Zr2Ga3 (space group Fdd2, no. 43), r2SCAN structure, axes c < a < b by hybrid DFT (HSE06) → ballistic conductance per area (across the (001) plane) 0.475 ×10¹⁵ S/m², ballistic conductance per area (across the (100) plane) 0.336 ×10¹⁵ S/m², ballistic conductance per area (across the (010) plane) 0.305 ×10¹⁵ S/m², ballistic conductance per area (across the (110) plane) 0.333 ×10¹⁵ S/m², ballistic conductance per area (across the (101) plane) 0.439 ×10¹⁵ S/m², ballistic conductance per area (across the (011) plane) 0.456 ×10¹⁵ S/m²
Zn/Ge co-substituted wurtzite AlN with cation-site fractions of 16.7% Zn and 16.7% Ge, stress-free, one quasi-random Al32Zn8Ge8N48 cell by hybrid DFT (HSE06) → static permittivity perpendicular to c (at fixed strain) 8.57, static permittivity along c (at fixed strain) 9.72
amorphous In2O3, O atom (bonded to 4 In; 3.49 Å from the defect) (the higher in coupling of 2 such) at interstitial H (charge +1; as a hydroxyl; nearest metals In at 2.4 Å, In at 2.4 Å, In at 2.8 Å, In at 2.9 Å and In at 3.3 Å) by HSE06 on r²SCAN geometries (remark: such values missed their lab check; a learned potential made the glass) → quadrupole coupling C_Q of ¹⁷O -2.46 MHz
aqueous conversion of [Sb(C2H6O7P2)(OH)(H2O)] (seesaw, singlet, ligand bound by 2 phosphoryl O, protonated at alcohol O and phosphoryl O ×2) to [Sb(C2H5O7P2)(H2O)2] (square pyramidal, singlet, ligand bound by 1 alcohol O and 2 phosphoryl O, protonated at phosphoryl O ×2), balanced by liquid water; ligand, in any protonation state: 1-hydroxyethane-1,1-diphosphonate by r²SCAN-D4/SMD//B3LYP-D4 with no outer waters (remark: not checked against measurements) → standard Gibbs energy change at 25 °C 9.8 kJ/mol